amorphous InGaZnO4 with 6.9 OH per nm², surface Zn atom (bonded to 4 O; 0.8 Å below the adsorbate-free surface's top heavy atom) beside intact adsorbed MgCp2, coverage 0.86 per nm² / PBEsol ΔSCF on r2SCAN+rVV10 geometries (remark: its lab check passed, but had no case like this; one small patch, and a learned potential made the glass; the surface is metastable, as it has a lower form; partly dissociated, with a bond stretched by over 18%; a bond of the surface opens) / zinc 2p3/2 core-electron binding energy shift (ΔCEBE) from the same level in the substrate: 0.34 eV
bare (101̄0) facet of hexagonal wurtzite ZnO, surface Zn atom (bonded to O, and to 2 N of the adsorbate; 1.5 Å above the adsorbate-free surface's top heavy atom) beside the adsorbed product of the step Hf(NMe2)3* → Hf(NMe2)2* + NMe2* (earlier: Hf(NMe2)4 dissociates at its bond to NMe2), 0.75 nm⁻² coverage / r2SCAN ΔSCF on r2SCAN+rVV10 geometries (remark: its lab check passed, but had no case like this; the product may have lower forms) / zinc 2p3/2 core-electron binding energy shift (ΔCEBE) from the same level in the substrate: 1.41 eV / Zn 2p3/2 core-level shift excluding final-state screening, relative to the same line of the substrate: 1.65 eV / core-hole screening contribution to the Zn 2p3/2 BE shift relative to the substrate signal: -0.24 eV